{"formula": "AlN(10-10) surface with every topmost Al capped by one NH2 and every topmost N by one H", "case": "Zr atom (in C9H17N2Zr; bonded to 2 N and 5 C, and to 2 N of the surface) of the adsorbed product of the step N-H* + ZrCp(NMe2)3 → N-Zr(C5H5)(NMe2)2* + HNMe2, θ = 1.08 nm⁻²", "xc": "r²SCAN ΔSCF on r²SCAN+rVV10 geometries", "remark": "not checked against measurements; the product may have lower forms; less sure for a transition metal in a compound", "shift in Zr 3d5/2 binding energy from Zr bonded to 3 N and 5 C in gas-phase ZrCp(NMe2)3 [eV]": -1.06, "initial-state part of the Zr 3d5/2 shift (relative to Zr bonded to 3 N and 5 C in gaseous ZrCp(NMe2)3) [eV]": -0.15, "final-state (screening) part of the Zr 3d5/2 shift (relative to Zr bonded to 3 N and 5 C in gaseous ZrCp(NMe2)3) [eV]": -0.91}
{"formula": "ordered Hf0.5Zr0.5O2", "sg": "Pc, monoclinic", "case": "Al_Hf–W_Hf complex, ordered phase of the alloy, minimum-energy defect configuration at each q", "xc": "HSE06", "remark": "not checked against measurements", "relaxation volume (charge state +1, electron reservoir at the VBM) [Å3]": -7.4, "ΔV_rel (q = +1, E_F = E_C) [Å3]": -5.7, "rate of change of the formation energy with equibiaxial tensile strain in (001), charge +1, Fermi level at the top of the valence band [meV/%]": 94, "dE_f/dε (uniaxial stress ∥ [100], tensile ε > 0, q = +1, E_F = E_VBM) [meV/%]": -49}
{"formula": "α-cristobalite SiO2(101) with 4.9 single silanols per nm²", "case": "band of the torsion of OH bonded to Si (one mode per cell) at the reacting site before the step O-HfCl3* + iPrOH → O-HfCl2(OiPr)* + HCl (earlier: HfCl4 binds at O-H and loses Cl as HCl), 1.6 nm² cell", "xc": "rev-vdW-DF2", "remark": "such values missed their lab check in r2SCAN+rVV10", "harmonic frequency [1/cm]": 501}
{"formula": "a-Ga-Zn-O (cation ratio Ga:Zn = 1:1)", "case": "Zn atom (bonded to 4 O; 3.94 Å from the defect) at interstitial H (charge -1; as H on metal; nearest metals Zn at 1.6 Å, Zn at 2.0 Å, Zn at 3.2 Å, Ga at 3.2 Å and Zn at 3.5 Å)", "xc": "HSE06 on r²SCAN geometries", "remark": "such values missed their lab check; a learned potential made the glass; usually not the lowest form at this charge", "⁶⁷Zn quadrupolar coupling constant C_Q [MHz]": 19.5}
{"formula": "the reaction Rh(cod)(Cp)* → Rh(Cp)* + cod* on Rh(111) precovered with 5.1 H per nm²", "case": "1.57 nm² cell, cod: 1,5-cyclooctadiene", "xc": "RPBE//rev-vdW-DF2", "remark": "DFT didn't follow the whole path; the clean surface's value is doubtful", "coverage-induced shift of the transition-state energy from its clean-surface value, both relative to the gas phase [eV]": 0.02}
{"formula": "Ga_Si near the Si4O5N2/Si(001) interface", "case": "1.6 Å into the amorphous Si4O5N2 from interface 2, at a site bonded to 1 N + 3 O, Fermi level at the VBM of Si, against α-Ga and Si", "xc": "r2SCAN", "remark": "one site in one model; not checked against measurements", "formation energy, charge state -1 [eV]": 3.48}
{"formula": "beta-Si3N4", "case": "point defect Tc_Si, overall spin moment 1 μB when the defect charge is -2, 0 μB when it is -3, metastable arrangement when it is -3", "xc": "DD-r²SCAN", "remark": "one charge is never the lowest (negative U); a lower electronic state was found; such barriers missed their lab check, and real ones can be far lower", "height of the crossing point above the initial-state minimum in the configuration coordinate diagram, electron capture at q = -2 [eV]": 0.07, "nonradiative electron capture barrier in the Marcus approximation, charge state -2 before capture [eV]": 0.05}
{"formula": "monoclinic HfO2", "case": "Nb_Hf–Si_Hf complex, overall spin moment 1 μB when the defect charge is 0, 2 μB when it is -1, metastable arrangement when it is -1", "xc": "DD-r²SCAN", "remark": "such values missed their lab check", "relaxation energy in charge state 0, from the equilibrium geometry of charge state -1 [eV]": 0.95, "Huang–Rhys S of the final charge state 0 after a vertical transition at the geometry of charge state -1": 17, "effective phonon energy ħΩ in charge state 0, along the 0/-1 configuration coordinate [meV]": 51, "relaxation energy in charge state -1, from the equilibrium geometry of charge state 0 [eV]": 0.92, "Huang–Rhys S of the final charge state -1 after a vertical transition at the geometry of charge state 0": 17, "effective phonon energy ħΩ in charge state -1, along the 0/-1 configuration coordinate [meV]": 48}
{"formula": "a-In-Zn-O (cation ratio In:Zn = 1:2)", "case": "O atom (bonded to 1 In and 2 Zn; 3.70 Å from the defect) at an O vacancy holding one H (charge -1; as H on metal; the missing O was bonded to 2 In and 2 Zn; nearest metals Zn at 1.9 Å, In at 1.9 Å, Zn at 2.4 Å, In at 2.6 Å and Zn at 3.0 Å)", "xc": "LAK on r²SCAN geometries", "remark": "such values missed their lab check; a learned potential made the glass; it may ionize in a larger cell; metals trap two of the electrons, and in HSE06 such forms are almost never as stable as charge +1", "electric quadrupole coupling constant C_Q of the O-17 nucleus [MHz]": -2.24}
{"formula": "tetragonal Hf0.5Zr0.5O2 (P42/nmc) with anion-sublattice substitution of 3.12% N and 3.12% F", "case": "cell and ions relaxed to zero stress, single Hf16Zr16O60N2F2 SQS cell", "xc": "r²SCAN+rVV10", "remark": "the tetragonal cell is distorted, and is tetragonal only on average", "average volume per cation [Å3]": 33.64}
{"formula": "OH/H-terminated GaAs(110), with one OH per surface Ga and one H per surface As", "case": "reaction O-H* + TiCl4 → O-TiCl3* + HCl (first ligand exchange), surface cell area 1.35 nm²", "xc": "r²SCAN+rVV10", "remark": "this method missed its lab check on barriers; a lower path may exist", "activation barrier relative to the adsorbed state [eV]": 0.64, "ΔE_TS with reactants at infinite separation as reference [eV]": -0.52, "reverse barrier height with respect to the products in their adsorbed state [eV]": 0.43, "E_a,overall incl. desorption (largest energy increase from any state to a later one) [eV]": 0.64}
{"formula": "superlattice of alternating (001) layers of perovskite BaTiO3 and BaZrO3", "case": "3 and 1 cation planes in turn, stress-free, space group Pmc21, pseudocubic axes a ≤ b, single domain at 0 K and fixed strain", "xc": "LDA", "remark": "the same calculation in r2SCAN+rVV10 missed its lab check; the cell is polar, so this may be a frozen ferroelectric's response", "effective dielectric permittivity across the layers for a field swing of ±1 MV/cm": 90.3, "field-induced out-of-plane polarization at 1 MV/cm [μC cm⁻²]": 7.90, "out-of-plane ESD at 1 MV/cm [J/cm³]": 3.82}